DFT results

Ni(CH2CHCH2)2 adsorbate on the Si termination of NiSi2(111) with an existing N(CH3)2 adlayer (2.6 N(CH3)2 nm⁻²), A = 1.15 nm² by RPBE//rev-vdW-DF2 (remark: the same calculation in rev-vdW-DF2 missed its lab check on clean surfaces) → chemisorption or physisorption energy (negative if bound) 0.15 eV, change in E_ads with respect to the pristine surface (positive = less strongly bound) 1.67 eV
Al(N(CH3)2)3 adsorbed on Al-terminated RuAl(100) precovered with 16.1 O per nm², A = 1.61 nm² by rev-vdW-DF2 (remark: this method missed its lab check on clean surfaces; the surface itself rearranges; the layer rearranges into a lower form than its reference; may include a further rebuilding of the surface) → chemisorption or physisorption energy (negative if bound) -3.35 eV, change in E_ads with respect to the pristine surface (positive = less strongly bound) -0.39 eV
wurtzite ZnO (P63mc), vanadium (V, which isn't a vacancy) on Zn's site, charge +1, spin 1, about C3v symmetry, nucleus: Zn with 4 O at 1.95 to 2.04 Å, 3.22 Å from the atom with the most spin, mean of 3 alike by HSE (remark: the isotropic part lacks core polarization) → ⁶⁷Zn principal hyperfine coupling constant (smallest in magnitude) 2.18 MHz, ⁶⁷Zn principal hyperfine coupling constant (intermediate in magnitude) 2.27 MHz, largest-magnitude principal value of the ⁶⁷Zn hyperfine tensor 2.85 MHz
Mo(110) with no preadsorbed species, band of the antisymmetric C-H stretch of CH2 bonded to C and Ru (2 modes per cell) at the reacting site after the step Ru(dmbd)(CO)3 → Ru(dmbd)(CO)2* + CO* (dmbd = 2,3-dimethylbutadiene), simulation cell of 1.1 nm² by r2SCAN+rVV10 (remark: the product may have lower forms) → d_avg of the bonds involved in the stretching mode 1.085 Å, bond-parallel Cartesian force constant k_∥ between the two bonded atoms 32.2 eV/Å²
lone Fe adatom on stepped Ag(111) at the B step (triangular microfacet) by r2SCAN+rVV10 (remark: this method missed its lab check on metal adatoms) → E_ad at the lower side of the step edge (isolated-atom reference, negative = stable) -3.184 eV
gas-phase dissociative electron attachment e⁻ + V(NtBu)Cl3 → VCl3 + NtBu⁻ by ωB97M-V//ωB97X-D3(BJ) (remark: not checked against measurements; the double hybrid and the other functionals disagree) → reaction threshold energy from thermochemistry at 0 K 3.17 eV
a free-standing (111) film of 6 cation layers cut from polar orthorhombic (Pca21) Hf0.5Zr0.5O2, polar axis c, Hf and Zr in alternate planes, 1×2 cell, with 2 × (OH⁻ added on the positive face and H⁺ added on the negative face), doped with 2 Y for Hf and 1 O vacancy per 91 Å² cell, dopants in the outermost cation layer at the polarization's positive face by PBEsol on r2SCAN+rVV10 geometries (remark: the same calculation in r2SCAN+rVV10 missed its lab check; includes a lasting rearrangement of the host) → E_seg (vs. film center, negative = favorable) -1.611 eV per Y
CO2(a) → CO(a) + O(a) on the Rh(100) facet by RPBE//rev-vdW-DF2 (remark: the reactant is unbound in this method, so this means little) → reaction barrier measured from the adsorbed reactant 0.20 eV
Ge(111) with one F on each top Ge atom, etch step (*Ge)2GeF2 + Cl2(g) → (*Ge)GeClF2 + *GeCl (Cl2 breaking the Ge-Ge back bond; once the site has reacted with 1 F2), cell area 1.25 nm² by ωB97M-V//r2SCAN+rVV10 (remark: not checked against measurements; an adsorbed atom starts beneath the surface) → binding energy of the reactant on the surface before reaction (negative if bound) -0.23 eV, reaction energy relative to the separated reactants, at the most favorable site found -1.69 eV
HfO2/SiO2 on Si(110), O atom (bonded to 1 Si at 1.59 Å and 1 Hf at 1.97 Å with an angle of 129°; 3.0 Å from the defect's centre; 0.3 Å into the amorphous SiO2 from the SiO2/HfO2 interface nearest the channel's upper face) at an O vacancy (charge 0; 0.9 Å into the amorphous HfO2 from the SiO2/HfO2 interface nearest the channel's upper face) in a stack by r2SCAN ΔSCF on HSE06 geometries (remark: atoms' shifts narrowly missed their lab check; one small model of the interface) → ΔBE of O 1s (reference: mean line inside the a-SiO2 on top of the channel, defect absent) -1.52 eV
tantalum silicide Ta2Si (#140), freestanding 1.16 nm thick membrane with (110) surface orientation, made, slab of 11 atomic planes cleaved to leave Ta 0.75 Å above the underlying Si plane on each face, conduction along [001] at 300 K by RPBE on rescaled r2SCAN geometries (remark: not checked against measurements) → ballistic conductance per unit width for a Fermi level shift of -0.2 eV 8.86 G₀/nm, ballistic conductance per unit width for a Fermi level shift of -0.1 eV 9.77 G₀/nm, ballistic conductance per unit width for a Fermi level shift of +0.1 eV 9.81 G₀/nm, ballistic conductance per unit width for a Fermi level shift of +0.2 eV 9.12 G₀/nm
one added water molecule (whole or as two hydroxyls) in amorphous Ga-Zn oxide (Ga:Zn = 1:2), mean over sites beside voids by HISS (remark: a learned potential made the glass; not checked against measurements, and a related check on crystals missed) → E(2 OH) − E(intact molecule) -0.51 eV